First-principles data

DFT-PBEsol run on AgCoNi in P3m1 (remark: doubtful) finished: net magnetic moment μ = 0.00 μB/atom
DFT (LDA) run on Au3Fe2Ni3 in Pmmm, same cell size and shape as Fe2Pt3Ni3 finished: N(E) within ~0.2 eV of EF = 1.247 states/eV per atom, spin polarization P close to the Fermi level = -76.18 %, largest single-site spin moment (m_max) = 2.749 Bohr magnetons